BaSr, (001)-oriented film, about 10 Å thick | HSE06 | density of states within about 0.2 eV of the Fermi level 1.008 states/eV per atom